(010)-oriented In₂GaAs₂Sb surface in Imm2, 6.5 Å film by PBEsol+D3(BJ) (remark: doubtful: it includes the strain energy of another functional's geometry) → surface formation energy 0.82 J/m2
tetragonal SrHfO₃, Pb at the Sr position, 1 in 8 by RPBE (remark: doubtful: it includes the strain energy of another functional's geometry) → substitution energy E_sub 4.26 eV
SnF4 in I4/mmm, sheet, 4 layers by r2SCAN+rVV10 → electron affinity χ 7.02 eV
(001)-oriented Ni₃Cd₂Sn₂ surface in C2/m, 4.9 Å film by PBE → electronic density of states near the Fermi level (within about 0.2 eV) 0.742 states/eV per atom